Simulation summary

With transition-state theory on optB88-vdW//r²SCAN+rVV10 (no better than guessing on published processes), we obtain for the initial uptake of MoCl5 after the inhibitor trimethoxy(propyl)silane (100 Pa; a layer with a one-molecule gap in each cell wherever it stays) on TiN(100) (bare) versus OH-terminated a-SiO2 at 4.1 per nm² (precursor pressure of 10 Pa) (remark: r2SCAN+rVV10 missed its lab check on sticking probabilities; first steps on ideal surfaces, not a film's selectivity; one patch of a glass that a learned potential made; the slab has a lower form; this approach missed its lab check on selectivity; uptake on SiO2 may be too low; uptake on TiN(100) may be too high) a log₁₀ of the uptake selectivity ratio, TiN(100) over SiO2, at 250 °C of 2.3, a log₁₀ of the uptake selectivity ratio, TiN(100) over SiO2, at 400 °C of 2.9 and a log₁₀ of the uptake selectivity ratio, TiN(100) over SiO2, at 550 °C of 1.0.